Calculated properties

hydrogenated amorphous silicon nitride (a-SiN:H, 20 at.% H, Si$_{44}$N$_{62}$H$_{26}$ supercell), one Kr atom, at one cell's bottleneck, in a ring of 7 Si and 7 N atoms, centred 1.71 Å from the nearest atom of the undisturbed glass, closest contact Kr to H 2.42 Å by PBE0-D3(BJ) on r2SCAN+rVV10 geometries (remark: not checked against measurements; the glass is a bond-switching model; bonds of the glass change) -> permeation activation energy E$_{P}$ (maximum along the most favorable pathway through the glass, measured from the free gas) 3.95 eV, E$_{a}$ for diffusion (highest transition state on the easiest route through the glass vs. the most stable site) 3.35 eV
non-crystalline SiCN hydrogenated to 39 at.% H (cell formula Si$_{36}$N$_{22}$C$_{28}$H$_{54}$), one NH3 molecule, at one cell's bottleneck, centred 1.88 Å from the nearest atom of the undisturbed glass, closest contact H to H 1.65 Å by r2SCAN+rVV10 (remark: not checked against measurements; the glass is a bond-switching model; a lower path may be missing) -> permeation activation energy E$_{P}$ (maximum along the most favorable pathway through the glass, measured from the free gas) 0.09 eV, E$_{a}$ for diffusion (highest transition state on the easiest route through the glass vs. the most stable site) 1.38 eV, ΔZPE (permeation barrier) 0.10 eV